We ran SevenNet-0 (machine-learned potential) on In substituting for Ge (site 1 of 3) in SnGe7 (space group R3) (1 in 28) and found that its ΔE_sub is 0.3 eV.
When a (100) surface slab of Y₂RhSi₂ (roughly 13 angstroms thick, using the ordered phase's crystallographic axes, outermost yttrium atoms replaced by lanthanum) is calculated with GGA-PBEsol, the mean nearest-neighbour distance is 2.660 angstrom, the distance between the outermost atomic planes is 12.26 angstrom and the substituent–host NN distance in the slab is 3.018 angstrom.
We ran optB86b-vdW on a 2D sheet of rhombohedral CaZnAsCl (space group R-3m, no. 166) (layer count 2) and found that its electron band mass is 0.09 m0.
When monoclinic Pt₂Pd₂Ni₅ (space group C2/m, no. 12) is calculated with HSE, the mean density of states in a window of roughly ±0.2 eV centred on E_F is 0.298 states/eV per atom, the DOS spin polarization near E_F is -29.68 % and the largest local spin magnetic moment μ_spin is 1.282 Bohr magnetons.
We ran r²SCAN on tetragonal CaIrPtSi₂ (space group P4/nmm, no. 129) and found that its mean density of states in a window of roughly ±0.4 eV centred on E_F is 0.344 states/eV per atom.
When orthorhombic Pt₅PdCo₆ (space group Immm, no. 71) is calculated with r²SCAN (remark: doubtful: the cells may be in different spin or electronic states, so their differences needn't come from the stated change), the mean atomic volume is 13 Å3/atom.
We ran r²SCAN on lithium substituting for aluminum in aluminum arsenide (site fraction 1/16) and found that its a-axis length is 5.685 angstrom, its average bond length at the dopant site (4 nearest neighbors) is 2.519 angstrom and its lattice volume change on a per-atom basis is 0.365 %.
We ran r²SCAN on tetragonal BaIrSnGe (space group P4/nmm, no. 129) and found that its heat of formation is -0.6 eV atom⁻¹.
We ran optB88-vdW on a (001) film of SrIr4Ga2Ge4 (about 9 Å thick (on the ordered crystal's own axes)) and found that its mean density of states in a window of roughly ±0.2 eV centred on E_F is 0.423 states/eV per atom.
We ran HSE on trigonal Ag₅Pb₂O₆ (space group P-31m, no. 162) and found that its mean density of states in a window of roughly ±0.4 eV centred on E_F is 0.080 states/eV per atom.
When a neutral calcium monovacancy in a sheet of Ca₂MnBr₆ (27-atom supercell) is calculated with r2SCAN+rVV10, the ionization potential (IP) is 7.1 eV.
We ran r2SCAN+rVV10 on tetragonal MgSc₃Ru₂ (space group P4/mmm, no. 123) and found that its mean density of states in a window of roughly ±0.4 eV centred on E_F is 0.547 states/eV per atom.
We ran HSE on rhombohedral Pb₃Sn₂STe₄ (space group R3m, no. 160) and found that its calculated minimum vertical band gap is 0.847 eV.
We ran rVV10 on tellurium substituting for sulfur (site 2 of 3) in trigonal Ga₆Al₂Se₅S₃ (space group P3m1, no. 156) (site fraction 1/9) and found that its ΔE_sub is 0.8 eV.
When tetragonal TiPdNiAu (space group I-4m2, no. 119) is calculated with PET-OMat-S (machine-learned potential), the bulk modulus B_0 is 173 GPa.
When neutral interstitial tin in cubic Cs₂SnHgBr₆ (space group Fm-3m, no. 225) (40-atom supercell) is calculated with LDA (remark: doubtful: the moment doesn't fit the electron count, so bands are partly filled on this k-mesh), the total spin moment m_s of the cell is 1 Bohr magnetons and the largest local spin magnetic moment μ_spin is 0.919 Bohr magnetons.
When rhombohedral La₃ScO₆ (space group R-3, no. 148) is calculated with HSE, the crystal density is 5.641 g/cm3, the mean nearest-neighbour distance is 2.222 angstrom, the a-axis length is 9.973 angstrom, the lattice parameter c is 11.43 angstrom and the average distance from La to its 6 nearest neighbors is 2.429 angstrom.
When zinc substituting for copper in cubic TiCoCuAl (space group F-43m, no. 216) (site fraction 1/8) is calculated with TM, the mean density of states in a window of roughly ±0.4 eV centred on E_F is 0.726 states/eV per atom.
We ran HISS on a neutral carbon monovacancy in hexagonal Nb₃CN₂ (space group P-6m2, no. 187) (48-atom supercell) and found that its mean density of states in a window of roughly ±0.4 eV centred on E_F is 0.291 states/eV per atom.
When a neutral Cr vacancy in Ti2CrN3 (space group P-3m1) (48-atom cell, from the pure elements) is calculated with optPBE-vdW (remark: doubtful: it includes the strain energy of another functional's geometry), the ΔE_f is 0.9 eV.
When a neutral ruthenium monovacancy in tetragonal SrRuAgP (space group P4/nmm, no. 129) (32-atom host supercell, chemical potentials taken from the elemental phases) is calculated with HSE (remark: doubtful: it includes the strain energy of another functional's geometry), the ΔE_f is 2.5 eV.
When the (10-10) surface of MgNi (space group P63/mmc) (8.6 Å film) is calculated with r2SCAN+rVV10 (remark: doubtful: it includes the strain energy of another functional's geometry), the γ_surf is 1.7 J m⁻².
We ran N12-SX on the (010) surface of CdHg2S2Se (space group Cmc21) (3.6 Å film) and found that its electron affinity is 3.7 eV.
When a neutral selenium monovacancy (site 1 of 4) in hexagonal TaW₂MoSe₈ (space group P-6m2, no. 187) (36-atom supercell) is calculated with rVV10, the mean density of states in a window of roughly ±0.4 eV centred on E_F is 0.305 states/eV per atom.